ωB97X-D3(BJ) run on gaseous VH(NHMe)3⁺, singlet, cation of: hydridotris(methylamido)vanadium finished: V–H interatomic distance (central atom to ligand) = 1.590 angstrom, V–N interatomic distance (central atom to ligand) = 1.763 angstrom, ∠H–V–N = 99 degrees, N–V–N interatomic angle = 118 degrees